Calculated properties

Task: estimate the r²SCAN result for Mg2CuAu8 in Immm.
Answer: absorption cross section per unit volume of a small sphere in water from 400 to 700 nm 24 μm²/μm³ and absorption cross section per unit volume of a small sphere in water from 700 to 1350 nm 2.3 μm²/μm³

Q: What does r²SCAN give for Y2Pd2Cu in C2/m?
A: The absorption cross section per unit volume of a small sphere in water from 400 to 700 nm is 20 μm²/μm³ and the absorption cross section per unit volume of a small sphere in water from 700 to 1350 nm is 6.3 μm²/μm³.